Computed values

the reaction cyclo[CH(SiCl)CHCHCHCH]* → (Cp)* + SiCl* on Ru/Si-terminated CsCl-type RuSi(110) | optB88-vdW//rev-vdW-DF2 (remark: not checked against measurements) | surface reaction energy ΔE, each adsorbate in its own cell: 0.47 eV
an isolated pair of neutral Cs atoms, lowest electronic state found, spin-unrestricted | scalar-relativistic Hartree-Fock (remark: unlike r2SCAN's) | 2M_S at R = 0.35 Å: 2 | 2M_S at R = 0.7 Å: 0.00 | 2M_S at R = 1.1 Å: 2 | 2M_S at R = 1.2 Å: 2 | 2M_S at R = 1.3 Å: 2 | 2M_S at R = 1.4 Å: 4
H-terminated Si0.25Ge0.75(001)-(2×1) apart from the reaction site, reaction Ge2H6(g) → GeH3* + GeH3* (dissociative adsorption) at the two atoms of one dimer (bare Si and bare Si), cell cross-section 2.51 nm² parallel to the surface | HSE06-D3(BJ)//r²SCAN+rVV10 (remark: not checked against measurements; one random arrangement of the alloy; other bonds change too; the product isn't quite the equation's) | reaction energy with the separated reactants as the zero of energy, to the product: -1.47 eV
amorphous indium zinc oxide with an atomic In:Zn ratio of 1:1, Zn atom (bonded to 4 O; 3.41 Å from the defect) at an O vacancy (charge +2; the missing O was bonded to 3 In and 1 Zn; nearest metals Zn at 2.1 Å, In at 2.2 Å, In at 2.5 Å, In at 2.7 Å and Zn at 3.4 Å) | r2SCAN meta-GGA (remark: not checked against measurements; a learned potential made the glass; without the cell's charged background, about 0.2 eV higher per unit of positive charge; with the core hole its sign may differ) | initial-state ΔBE(Zn 1s) vs. the Zn mean in the defect-free film: 0.37 eV | Zn 1s binding energy shift in the initial-state approximation, relative to the same atom without the defect: 0.12 eV
SiO2 (amorphous, densified), reaction Si-O + HF → Si-F + H-O of one molecule with one Si-O bond, pre-reaction complex at a representative 1.62 Å Si–O bond, attacked Si coordinated by 4 O, leaving O by 2 Si at 139° to that bond | r²SCAN+rVV10 (remark: the glass is a bond-switching model) | net charge on the attacked Si by Bader partitioning: 3.27 e | Bader charge of the leaving oxygen: -1.64 e | net atomic charge of the molecule's F from Bader analysis: -0.79 e | Bader charge on the transferred H atom: 0.77 e
amorphous InGaZnO4 (cooled at 270 K/ps), O atom (bonded to 1 In and 3 Zn; 3.65 Å from the defect) at an O vacancy holding one H (charge +1; as H on metal; the missing O was bonded to 2 In and 2 Zn; nearest metals Zn at 1.7 Å, Zn at 2.0 Å, In at 2.1 Å, In at 3.0 Å and In at 3.5 Å) | r2SCAN meta-GGA (remark: not checked against measurements; a learned potential made the glass; without the cell's charged background, about 0.2 eV higher per unit of positive charge; with the core hole its sign may differ) | initial-state ΔBE(O 1s) vs. the O mean in the defect-free film: -0.01 eV | O 1s binding energy shift in the initial-state approximation, relative to the same atom without the defect: -0.14 eV
wurtzite AlN with Mg on 25% of the cation sites and Sn on 25% of the cation sites, stress-free, one quasi-random Al24Mg12Sn12N48 cell | r²SCAN+rVV10 | low-frequency dielectric constant for E ⊥ c, clamped cell: 9.15 | static dielectric constant along c at fixed strain: 10.80
TiO2 (anatase, 8 f.u. cell, 1 Te in place of Ti), stress-free, space group P-42m, the ideal anatase cell's axes a ≤ b, single domain at 0 K and fixed strain | DFT-LDA (remark: the same calculation in r2SCAN+rVV10 missed its lab check; functionals disagree on whether it's polar; the gap is narrow, which makes responses unsure) | ⟨εs⟩: 76.7 | static dielectric constant along a: 96.5 | εb(0): 96.5 | c-axis static dielectric constant: 37.1
monoclinic ZrO2 (space group P21/c), Cl on O's site next to N on O's site, in its lowest form at each charge | DD-r²SCAN (remark: not checked against measurements) | V_rel (q = 0): 4.3 Å3 | slope of the defect formation energy versus biaxial strain in the (001) plane (tensile positive) for charge state 0: -267 meV/% | strain coefficient of the formation energy for uniaxial stress along [100], tension positive, charge state q = 0: -16 meV/%
H-terminated AlN(0001)-(2×2) with N adatoms, reaction Mg(C5H5)2(g) + H* → MgC5H5* + C5H6(g) (exchange with a surface group; the molecule's C atom bonds to the surface group's H atom, and the rest of the molecule stays on the surface) at a surface N adatom, cell cross-section 1.00 nm² parallel to the surface | HSE06-D3(BJ)//r²SCAN+rVV10 (remark: not checked against measurements; a higher saddle may lie on the way; the saddle covers only a later part of the step) | activation energy from the start of the reaction path: 1.33 eV | transition state energy with respect to the isolated reactants: 0.26 eV | activation energy of the reverse reaction starting from the adsorbed products: 0.60 eV | effective energy barrier including the desorption step (largest climb from any state to any later state): 1.52 eV
isolated system of one neutral bromine atom and one neutral rhodium atom, pair potential normalized to the Coulomb repulsion of the bare nuclei, lowest electronic state obtained | scalar-relativistic r²SCAN (remark: not checked against measurements) | screening function at r = 0.9 Å: 0.0115 | screening function at r = 1 Å: 0.00788 | screening function at r = 1.1 Å: 0.00535 | screening function at r = 1.2 Å: 0.00360 | screening function at r = 1.3 Å: 0.00239 | screening function at r = 1.4 Å: 0.00155
amorphous HfO2 with 6.7 OH/nm², TiCl4 adsorbed, cell footprint 1.19 nm² | transition-state theory on HSE06-D3(BJ)//r²SCAN+rVV10 (remark: not checked against measurements; includes a surface proton's move; one patch of a glass that a learned potential made; the adsorbed molecule has a nearly broken bond) | activation energy for molecular desorption from the Arrhenius equation at 250 °C: 2.32 eV | log10 k_des (k_des in s⁻¹) for desorption of the intact molecule at 150 °C: -9.4 | log10 k_des (k_des in s⁻¹) for desorption of the intact molecule at 250 °C: -4.1 | log10 k_des (k_des in s⁻¹) for desorption of the intact molecule at 350 °C: -0.5 | log10 k_des (k_des in s⁻¹) for desorption of the intact molecule at 450 °C: 2.1